Ca-Pd-Al compound Ca$_{3}$Pd$_{3}$Al in Cmcm
functional: DFT (r2SCAN)
calcium 3d density of states at the Fermi energy per eV per calcium atom: 0.31
palladium 4d density of states at the Fermi energy per eV per palladium atom: 0.18
aluminum 3p density of states at the Fermi energy per eV per aluminum atom: 0.73

spinel cadmium chromium sulfide in Fd-3m
functional: DFT (r2SCAN)
Curie transition temperature: 129 K
magnetic ordering temperature in the mean-field approximation: 242 K
Weiss constant θ: 242 K
magnon bandwidth: 65 meV
D$_{sw}$: 45 meV Å²
exchange stiffness constant: 0.80 pJ/m
measured: Curie temperature 84.5 K (spinel, single crystal), Curie-Weiss temperature 152 K (spinel)

C$_{7}$H$_{12}$CuN$_{5}$S$_{3}$ in P2$_{1}$/m
functional: r²SCAN+rVV10
average volume of copper atoms by Bader partitioning: 16.7 Å^3
average volume of carbon atoms by Bader partitioning: 8.0 Å^3
average volume of nitrogen atoms by Bader partitioning: 14.5 Å^3
average volume of hydrogen atoms by Bader partitioning: 4.9 Å^3
average volume of sulfur atoms by Bader partitioning: 28.1 Å^3

V-Ag-Au compound VAgAu$_{2}$ in P4/mmm
functional: DFT (r2SCAN)
minimum V–Au interatomic distance: 2.78 Å
Ag–Ag nearest-neighbor distance: 2.90 Å

lanthanum gallium germanide La$_{2}$GaGe in Amm2
functional: DFT (r2SCAN)
minimum Ga–Ge interatomic distance: 2.64 Å
minimum La–Ga interatomic distance: 3.21 Å
minimum La–Ge interatomic distance: 3.21 Å

TiPt3Ga in C2/c
functional: DFT (r2SCAN)
R at λ = 450 nm: 53 %
R at λ = 550 nm: 54 %
R at λ = 633 nm: 56 %
R at λ = 650 nm: 57 %

barium strontium calcium oxide Ba$_{2}$SrCaO$_{4}$ in P2/m
functional: DFT (r2SCAN)
average volume of barium atoms by Bader partitioning: 23.5 Å^3
average volume of strontium atoms by Bader partitioning: 17.0 Å^3
average volume of calcium atoms by Bader partitioning: 13.1 Å^3
average volume of oxygen atoms by Bader partitioning: 17.2 Å^3

Y$_{6}$GeSi$_{2}$Se$_{3}$ in C2/m
functional: DFT (r2SCAN)
perceptual lightness L*: 65
a* value: 2
b* value: 3
C* (CIELAB color): 4

FeAu2ScO6 in C2/c
functional: r²SCAN+U
Néel temperature: 11 K
magnetic ordering temperature in the mean-field approximation: 26 K
Weiss constant θ: -31 K

barium lanthanum sulfide BaLaS$_{2}$ in R-3m
functional: r²SCAN+rVV10
bulk modulus K: 65 GPa

Sc-Rh-Bi compound Sc$_{6}$RhBi$_{2}$ in P-62m
functional: DFT (r2SCAN)
number of 3d electrons per scandium atom in filled states: 1.8
centroid of the occupied Sc 3d PDOS (E$_{F}$ = 0): -1.67 eV
number of 4d electrons per rhodium atom in filled states: 8.4
centroid of the occupied Rh 4d PDOS (E$_{F}$ = 0): -2.92 eV
number of 6s electrons per bismuth atom in filled states: 1.7
centroid of the occupied Bi 6s PDOS (E$_{F}$ = 0): -11.64 eV

RbPuO3Cl in P21/m
functional: DFT (r2SCAN)
absolute value of the spin moment μ$_{S}$ at the Pu site (SOC included): 1.48 μB